DFT results

We ran r2SCAN+rVV10 with HSE06 band edges on a V_Se center in monoclinic diarsenic triselenide (4e (0.13, 0.62, 0.6), under optimal growth conditions for forming this defect) (remark: further charges may be stable) and found that its E_form (E_F at midgap) is 0.72 eV.